Simulation summary

Q: What does LAK on r²SCAN geometries give for an O atom (bonded to 1 In and 3 Zn at 1.97 to 2.16 Å) (the lower in coupling of 2 such) in amorphous indium-zinc oxide (1:2 In:Zn) (defect-free quenched configuration #4) (remark: such values missed their lab check; a learned potential made the glass)?
A: The ¹⁷O quadrupolar coupling constant C_Q is -2.43 MHz.